low-density non-crystalline InGaZnO₄ (mass density 5.24 g/cm³), O atom (neighbours Zn at 1.82 Å (which has 3 O), Ga at 1.88 Å (4 O), Zn at 1.90 Å (4 O); 2.99 Å from the defect) at an O vacancy (charge 0; the missing O was bonded to 2 Ga and 1 Zn; nearest metals Ga at 1.6 Å, Ga at 1.7 Å, Zn at 2.6 Å, Ga at 3.3 Å and Zn at 3.5 Å) by r2SCAN ΔSCF (remark: not checked against measurements; a learned potential made the glass) -> oxygen 1s core-level binding energy minus its mean value in the film without defects 0.51 eV